HPbOBr in Pnma, (100)-oriented surface, 7.3 Å thick layer by DFT-LDA -> ionization potential 6.78 eV
ordered Ge0.5Si0.5O2 in P2/c, (001)-oriented surface, 7.0 Å thick layer by r2SCAN meta-GGA -> ionization potential 7.55 eV